DFT results

Na2LiInCl6 [#146]
functional: HSE06
calculated VBM–CBM gap: 5.36 eV

NaRhF6 [#148]
functional: r2SCAN+D3(BJ)-ATM
net magnetic moment μ: 0.25 Bohr magnetons per atom

Sb4Te4SeS [#10]
functional: r2SCAN
remark: doubtful: it includes the strain energy of another functional's geometry
E_form: -0.19 eV/atom

MgZn3S4 [P-4m2], on the lattice of CdZn3S4
functional: r2SCAN
⟨dNN⟩: 2.375 Å
average distance from the Mg site to its 4 nearest neighbors: 2.453 Å

antiperovskite Lu3AlC
functional: MS2
calculated VBM–CBM gap: 0.00 eV

Nb3Pd [#223]
functional: TPSS
density of states within about 0.2 eV of the Fermi energy: 1.255 states/eV per atom

WSe3 [#221], under biaxial strain of +2.4% in the (001) plane, other dimensions fixed
functional: vdW-DF-cx
remark: doubtful
energy relative to the unstrained structure: 18.57 meV per atom

MgZn2O3 [#71]
functional: PBEsol
atomic volume: 10.5 Å³/atom

In2AlGaTe4 [#121]
functional: PBEsol
atomic volume: 28.7 Å³/atom

beta-BeO
functional: HSE06
calculated VBM–CBM gap: 9.10 eV
lab value: BeO (P63mc): band gap 10.6 eV

ZrPt8 [#139]
functional: r2SCAN
E_form: -0.55 eV/atom

Al4NP3 [#8]
functional: SOGGA
remark: doubtful
effective mass of electrons: 0.40 m₀

H2Pb2SOI2 [#8]
functional: HSE06
calculated VBM–CBM gap: 2.62 eV

MgCd6SeTe6 [#160]
functional: PBEsol
atomic volume: 33.0 Å³/atom

Mo3Ni2 [#12]
functional: SevenNet-l3i5 (machine-learned potential)
remark: without LO-TO splitting
top zone-centre optical mode: 223 1/cm

Ba2CaPbSe4 [P2/m]
functional: optPBE-vdW
remark: doubtful
hole eff. mass (directional harmonic avg.): 0.627 m₀

InAgSn8 [C222], on the lattice of AgAuSn8
functional: r2SCAN
density of states within about 0.2 eV of the Fermi energy: 0.446 states/eV per atom

Hg7Se4Te3 [R3m]
functional: PBEsol
atomic volume: 24.6 Å³/atom

HgSnN2 [I-42d]
functional: PBEsol+SOC
elastic tensor component C44: 58.10 GPa
Poisson's ratio νH in the Hill approximation: 0.356
longitudinal wave velocity of the polycrystalline aggregate: 4.468 km/s
speed of sound (shear waves, polycrystal): 2.110 km/s
Debye temperature (elastic): 281.4 K

Ti3Ni2PdGe3 [#38]
functional: PBEsol
bulk modulus B: 173 GPa

MgCd2Zn2O5 [#160], (10-10) biaxial strain, ε = +2%
functional: SevenNet-0+D3(BJ) (machine-learned potential)
remark: without LO-TO splitting
top zone-centre optical mode: 557 1/cm

HfMoCN [#157]
functional: PET-OMAD-S (machine-learned potential)
bulk modulus B: 262 GPa

Ta3MoAsP3 [#38]
functional: HSE06
density of states within about 0.2 eV of the Fermi energy: 0.321 states/eV per atom

Hg5S2Se3 [#160]
functional: Stillinger-Weber (force field)
shear modulus (VRH average): 20.73 GPa
Hill-averaged Young's modulus: 55.56 GPa
elastic tensor component C11: 88.40 GPa
elastic tensor component C12: 44.45 GPa
elastic tensor component C13: 40.91 GPa
elastic tensor component C33: 91.03 GPa